wurtzite-derived zinc silicon nitride, substitutional arsenic on the silicon site (AsSi), 1 in 8 by WC -> total spin magnetic moment of the cell 0.981 Bohr magnetons, maximum site-projected spin moment 0.245 Bohr magnetons
Cu2NiSnO4 (space group P2/m), Mg substituting for Cu (site 1 of 2), 1 in 8 by WC (remark: doubtful: the moment doesn't fit the electron count, so bands are partly filled on this k-mesh) -> total spin magnetic moment of the cell 7.743 Bohr magnetons, maximum site-projected spin moment 1.513 Bohr magnetons
In2Ge2O7 (space group Fd-3m), As substituting for O (4-fold site), 1 in 28 by DFT-PBEsol -> total spin magnetic moment of the cell 1 Bohr magnetons, maximum site-projected spin moment 0.238 Bohr magnetons
Pb3Hf2SnO9 (space group P3m1, no. 156), substitutional gold on the lead site (AuPb) (site 3 of 3), 1 in 9 by DFT-PBEsol -> total spin magnetic moment of the cell 1 Bohr magnetons, maximum site-projected spin moment 0.344 Bohr magnetons
SrB2S4 (space group Cc, no. 9), substitutional bismuth on the sulfur site (BiS) (site 2 of 4), 1 in 24 by MVS -> total spin magnetic moment of the cell 1.015 Bohr magnetons, maximum site-projected spin moment 0.432 Bohr magnetons
Tl5F3Br2 (space group C2/m, no. 12), substitutional oxygen on the fluorine site (OF) (4-fold site), 1 in 9 by DFT (LDA) -> total spin magnetic moment of the cell 0.989 Bohr magnetons, maximum site-projected spin moment 0.339 Bohr magnetons
CdZn5S3Se3 (space group R3), neutral Zn vacancy (site 2 of 3), 24-atom cell by DFT-r2SCAN (remark: doubtful) -> total spin magnetic moment of the cell 0.296 Bohr magnetons, maximum site-projected spin moment 0.067 Bohr magnetons
SeS (space group P212121), N substituting for S (site 2 of 2), 1 in 16 by vdW-DF-C09 -> total spin magnetic moment of the cell 1 Bohr magnetons, maximum site-projected spin moment 0.340 Bohr magnetons